the reaction star-C4* → CCC* + C* on Al/Ir-terminated IrAl(110), star-C4: three bare carbon atoms around a fourth | rev-vdW-DF2 (remark: not checked against measurements) | ΔE of reaction with adsorbates at infinite separation -0.65 eV
surface reaction CH$_3$CHCH$_2$(a) → CH$_3$CCH$_2$(a) + H(a) on the N termination of ε-TaN(10$\bar{1}$1) | optB88-vdW//rev-vdW-DF2 (remark: not checked against measurements) | ΔE of reaction with adsorbates at infinite separation -0.54 eV
wz-CoO(0001) with 5.7 bridging OH nm⁻², as a model of the native oxide on cobalt, reaction O-H* + Ru(tmm)(CO)3 → O-Ru(CO)3(tmm·H)* (Ru(tmm)(CO)3 = tricarbonyl(trimethylenemethane)ruthenium) at a full inhibitor layer of acetylacetone (enol) (bound by Hacac + OH* → C5H7O2* + H2O; 2.8 per nm²), 1.40 nm² cell | HSE06-D3(BJ)//r2SCAN+rVV10 (remark: not checked against measurements; other bonds change too) | reaction energy before product desorption, relative to the separated reactants 0.05 eV
MoO$_2$I(ads) → MoO$_2$(ads) + I(ads) on the Mo(321) surface | optB88-vdW//rev-vdW-DF2 (remark: this method puts whole depositions too far uphill) | ΔE of reaction with adsorbates at infinite separation -0.94 eV